Simulation summary

Task: estimate the r2SCAN, of the electrons alone, at long wavelengths result for MgO4Sc2 (space group No. 160).
Answer: RI 1.940 and refractive index anisotropy (Δn) 0.078

Q: What does r2SCAN+rVV10 give for CH3NH3SnI3 (space group No. 6)?
A: The ρ is 3.69 g cm⁻³, the energy above the convex hull of competing phases is 41 meV atom⁻¹ and the cohesive energy per atom is 3.25 eV per atom.

Q: What does r2SCAN+rVV10 give for Bi6BrNi (space group No. 8)?
A: The theoretical VBM–CBM gap is 0.00 eV.

Q: What does PBEsol with the coupling to phonons give for BeRe2Si (space group No. 99)?
A: The electronic specific heat coefficient γ is 2.03 mJ/(mol K²).

Task: estimate the r2SCAN+D4 result for Br2Pt2Te (space group No. 119).
Answer: E_form -0.34 eV per atom

Q: What does HSE06 give for Cl2GeO (space group No. 36)?
A: The theoretical VBM–CBM gap is 5.68 eV.

Q: What does harmonic phonons (r2SCAN+U, with PBE+U's Born charges) give for γ-lithium iron(III) oxide?
A: The lowest ω_opt(Γ) (r2SCAN+U, < 0 if imaginary) is 145 cm-1, the r2SCAN+U wavenumber of the highest optical mode at Γ excluding the non-analytical term is 535 cm-1, the wavenumber of the softest cell-doubling mode from r²SCAN+U (negative when imaginary) is 116 cm-1, the largest imaginary phonon frequency (r2SCAN+U, reported as negative, 0 if none) is 0 cm-1, the phonon ω_max (r2SCAN+U) is 649 cm-1 and the average vibrational frequency from r2SCAN with a Hubbard U correction is 362 cm-1.

In experiments on WO3 (P21/c), the density is 7.16 g/cm³ (crystalline, approximate) and the cohesive energy is 2439.8 kJ/mol (atomisation enthalpy at 298 K).
Q: What does r2SCAN give for tungsten trioxide (space group No. 176)?
A: The ρ is 6.24 g cm⁻³, the energy above the convex hull of competing phases is 131 meV atom⁻¹ and the cohesive energy per atom is 6.30 eV per atom.